DFT results

MACE-MPA-0+D3(BJ) (machine-learned potential) predicts that Sr4 Te3 [R-3m, #166] (-2.4% uniaxial strain along [1-100]) has an energy relative to the unstrained cell of 2.172 meV/atom and a uniaxial stress, positive in tension of -0.718 GPa. hybrid DFT (HSE06) predicts that Sc3As2S [P-3m1] has a density of states within about 0.2 eV of the Fermi level of 0.238 states/eV per atom. SevenNet-l3i5 (machine-learned potential) gives Lu2 Pd3 Pt3 [Pmmm, #47] a shear modulus (Hill average) of 60.07 GPa, a Young's modulus (Hill average) of 160.2 GPa, a Poisson's ratio (Hill average) of 0.334, a longitudinal speed of sound in a polycrystal of 3.959 km/s, a transverse speed of sound in a polycrystal of 1.977 km/s and an elastic Debye temperature of 257.1 K. LAK gives Zr2WSi2 [P4/mbm] (+1.6% biaxial strain in the (001) plane) a density of states within about 0.2 eV of the Fermi level of 0.289 states/eV per atom. DFT (LDA) predicts that Cl6 Cs2 Np1 [Fm-3m, #225] has a magnetic moment of 0.33 μB/atom. DFT (r2SCAN) gives Rb2AgYF6 [Fm-3m] a volume of 18.8 Å³/atom. vdW-DF-cx gives C6H23N3NiO7S [P-1, #2] (remark: doubtful: it includes the strain energy of another functional's geometry) a formation energy of -0.58 eV/atom. EAM (force field) predicts that Ag4 Ni5 [I4/mmm, #139] has a bulk modulus of 119 GPa. PBE0 predicts that O4 Si1 Zr1 [Pmmm, #47] has a calculated smallest direct gap of 3.949 eV. DFT-PBEsol predicts that Pb5 Se6 Zn1 [C2/m, #12] (+1% uniaxial strain along [001]) has an energy relative to the unstrained cell of 0.410 meV/atom and a uniaxial stress, positive in tension of 0.531 GPa. rigid-ion Morse (force field) gives Al2 O6 Sn1 Zn1 [R3, #146] (R3 order with 46% unlike pairs) a volume of 9.6 Å³/atom. DFT (r2SCAN) predicts that B1 Mo1 V1 [Cmcm, #63] (on the lattice of TaMoB) has a calculated band gap of 0.00 eV. DFT (r2SCAN) predicts that Ag1 Al1 Pd1 Zn1 [F-43m, #216] has an elastic constant C44 of 76.59 GPa and a Poisson's ratio (Hill average) of 0.370. B3LYP predicts that Se1 Sn2 Te1 [Cm, #8] (on the lattice of Pb2SeTe) has an onset of strong absorption (10 per μm) of 1.845 eV, a reflectance at 589 nm of 45.44 %, a refractive index at 589 nm of 4.954, an extinction coefficient at 589 nm of 0.932, a refractive index at 193 nm of 0.990 and an extinction coefficient at 193 nm of 2.378. SCAN predicts that a sheet of Al1 Cl6 Sc1 (remark: doubtful) has a hole mass (harmonic mean over directions) of 1.000 m_e. r2SCAN+rVV10 gives S2 Se2 Sn1 Zr1 [C2/m, #12] a density of states within about 0.2 eV of the Fermi level of 0.129 states/eV per atom, a shear modulus (Hill average) of 17.94 GPa, a Young's modulus (Hill average) of 45.22 GPa and a Poisson's ratio (Hill average) of 0.260.